## interstitial N at the asymmetric 52.2° grain boundary (3 -4 0)/(2 -11 10) (Σ75) in fcc Cu, site ranked 30 of 90 from the most stable by a learned potential, 1.04 solute atoms per nm²
LAK + Landauer transport results
remark: the same calculation in r2SCAN missed its lab check on pure metals' clean boundaries
excess specific resistance relative to the clean boundary: 0.124 fΩ m²
specific resistance: 0.325 fΩ m²
average electron reflection coefficient: 27.5 %
area-normalised Landauer conductance, G/A: 0.8454 ×10¹⁵ S/m²

## C interstitial at the asymmetric 22° (10 -9 -1 7)/(5 -11 6 7) grain boundary in hcp Ru, site ranked 31 of 101 from the most stable by a learned potential, 0.84 solute atoms per nm²
r²SCAN + Landauer transport results
remark: this method missed its lab check on pure metals' clean boundaries; the solute changed the boundary's structure
excess specific resistance relative to the clean boundary: -0.015 fΩ m²
specific resistance: 0.648 fΩ m²
mean electron reflection probability for incidence from the (10 -9 -1 7) grain: 50.1 %
mean electron reflection probability for incidence from the (5 -11 6 7) grain: 51.3 %
area-normalised Landauer conductance, G/A: 0.7831 ×10¹⁵ S/m²

## Si-doped Σ3 (110) twist grain boundary of bcc Mo, substituting for Mo, 2.37 solute atoms per nm²
r²SCAN + Landauer transport results
remark: this method missed its lab check on pure metals' clean boundaries; may not be converged
excess specific resistance relative to the clean boundary: 0.19 fΩ m²
specific resistance: 0.950 fΩ m²
average electron reflection coefficient: 52.4 %
area-normalised Landauer conductance, G/A: 0.5510 ×10¹⁵ S/m²

## Cu segregated at the fcc Rh Σ5 (310)[001] symmetric tilt GB, substituting for Rh, 1.09 solute atoms per nm²
PBEsol + Landauer transport results
remark: the same calculation in r2SCAN missed its lab check on pure metals' clean boundaries; may not be converged
excess specific resistance relative to the clean boundary: 0.009 fΩ m²
specific resistance: 0.552 fΩ m²
average electron reflection coefficient: 56.5 %
area-normalised Landauer conductance, G/A: 1.023 ×10¹⁵ S/m²